DFT results

According to MACE-MPA-0 (machine-learned potential), lithium chromium sulfide (LiCrS₂) (space group C2/m) (+1% uniaxial strain along [001]) has an energy relative to the unstrained structure of 0.514 meV per atom and an applied uniaxial stress (σ > 0 for tension) of 1.018 GPa. At the PBE+D3(BJ) level, BiTe (space group R-3m) shows a calculated band gap of 0.00 eV. According to r2SCAN meta-GGA, Fe3NiB2 (space group Cmcm) (-1% biaxial strain in the (001) plane) has a net magnetization of 1.19 μB per atom. According to DFT (PBE), Pb₅C₃Ge₂ (space group R3m) (remark: doubtful: it includes the strain energy of another functional's geometry) has a formation energy per atom of 0.58 eV/atom. According to optB88-vdW, ordered Sc₀.₇₅Al₀.₂₅N (space group Cm) has a direction-averaged hole mass mh (harmonic mean) of 0.388 mₑ. According to DFT-LDA, NaLuS₂ (sodium lutetium sulfide) (space group R3̄m) (on the lattice of NaSmS2) has a ⟨dNN⟩ of 2.753 Å and a ⟨d⟩ from the Lu site to its 6 NNs of 2.697 Å. At the DFT (PBEsol) level, calcium zirconium carbide (CaZrC₄) (space group P2/m) (P-1 order with 67% unlike pairs) shows a density of 4.016 g/cm3, a ⟨dNN⟩ of 1.652 Å, a lattice parameter a of 3.778 Å, a b-axis lattice constant of 4.934 Å, a lattice parameter c of 4.048 Å and an angle β between the conventional lattice vectors a and c of 100.6 deg. According to DFT (PBE), MgHg2S2Se (space group P3m1) (remark: doubtful: the gap is so narrow that the bands may be inverted) has a direction-averaged hole mass mh (harmonic mean) of 0.095 mₑ.